Calculated properties

ZrNiSi in P2_1/m
functional: r2SCAN
volume-specific absorption cross-section σ_abs/V of a small sphere in H₂O (400–700 nm): 12 μm²/μm³
volume-specific absorption cross-section σ_abs/V of a small sphere in H₂O (700–1350 nm): 3.8 μm²/μm³

Ag3CuSe2 in I4_132
functional: r2SCAN
ΔHf: -0.14 eV/atom

W3Ir2N in P4132
functional: r2SCAN
average W Bader charge: 1.11 e
average Ir Bader charge: -0.88 e
average N Bader charge: -1.59 e

Co2NbIn in P4/mmm
functional: r2SCAN
PDOS(EF) of cobalt 3d orbitals per eV per atom of Co: 0.32
PDOS(EF) of niobium 4d orbitals per eV per atom of Nb: 0.98
PDOS(EF) of indium 5s orbitals per eV per atom of In: 0.027
PDOS(EF) of indium 5p orbitals per eV per atom of In: 0.11

Na2(OH)I in P2_1/m
functional: r2SCAN + SOC
VB spin splitting: 0.00 meV
k-linear spin-splitting coefficient of the valence band: 0.00 eV Å
conduction-band spin splitting: 0.00 meV
spin-splitting coefficient αCB: 0.00 eV Å

C22H22O4 in P-1
functional: r2SCAN+rVV10
elastic stiffness constant C44: 3.3 GPa
elastic stiffness constant C55: 7.2 GPa
elastic stiffness constant C66: 6.8 GPa
elastic stiffness constant C14: -0.8 GPa
elastic stiffness constant C15: -0.2 GPa
elastic stiffness constant C16: 2.0 GPa

IrCuAg in P4/nmm, 193Ir Mössbauer spectrum
functional: r2SCAN
iridium isomer shift referenced to metallic iridium: 0.09 mm/s

CaZnSnO4 in Imma
functional: r2SCAN
band-gap shift per unit pressure: 23.7 meV/GPa
theoretical band gap volume deformation potential: -3.19 eV
theoretical derivative of the smallest direct gap with respect to ln V: -3.09 eV
bulk modulus (K): 135 GPa